AgAl4 (R-3m) | SevenNet-l3i5 (machine-learned potential) | softest optical mode frequency at q = 0 (negative if unstable) 50.72 cm⁻¹
SrIn2O4 (Pnma) | r²SCAN | softest optical mode frequency at q = 0 (negative if unstable) 71.25 cm⁻¹ | mean clamped-ion dielectric constant 4.184 | directionally averaged long-wavelength refractive index 2.045
orthorhombic LaGaO3 (Pnma), +0.75% biaxial strain in the (001) plane | r²SCAN | softest optical mode frequency at q = 0 (negative if unstable) 72.11 cm⁻¹ | mean clamped-ion dielectric constant 4.630 | directionally averaged long-wavelength refractive index 2.152
Al3PAsSb (P3m1) | PBEsol | softest optical mode frequency at q = 0 (negative if unstable) 37.13 cm⁻¹
Ga3Al2PAs4 (R3m), uniaxially strained by -2.4% along [11-20], zero transverse strain | PBEsol | softest optical mode frequency at q = 0 (negative if unstable) 44.49 cm⁻¹
In5GaAs3PSb2 (P1), +1.2% (010) biaxial strain | PET-MAD-S 1.6 (machine-learned potential) | softest optical mode frequency at q = 0 (negative if unstable) 47.32 cm⁻¹
ZnV2O6 (Amm2), +2% (001) biaxial strain | r²SCAN | softest optical mode frequency at q = 0 (negative if unstable) 43.80 cm⁻¹ | mean clamped-ion dielectric constant 3.777 | directionally averaged long-wavelength refractive index 1.943
Ga3AlSb4 (Amm2), uniaxially strained by +2.4% along [001], zero transverse strain | LDA | softest optical mode frequency at q = 0 (negative if unstable) 41.63 cm⁻¹